Simulation summary

1. YB₁₂ (space group No. 225), neutral boron-site vacancy, B-rich: DFT-r2SCAN formation energy without structural relaxation 4.16 eV